First-principles data

Task: estimate the optB88-vdW result for SnBiSbTe4 (R3m).
Answer: effective mass of electrons 0.13 m_0

Task: estimate the DFT-r2SCAN result for Sr3Si6N2O12 (P-3).
Answer: effective mass of electrons 0.49 m_0